Simulation summary

Experiment gives B6 Ca1 (Pm-3m) a formation enthalpy of -28.6 kcal/mol, or -0.177 eV/atom (298 K). Within DFT (LDA), cubic B6 Ca1 (Pm-3m) (remark: doubtful: it includes the strain energy of another functional's geometry) is found to have an E_form of -0.4 eV/atom.
hexagonal Ag1 Ir1 (P-6m2) was studied in DFT (r2SCAN), where its E_form equals 0.4 eV/atom.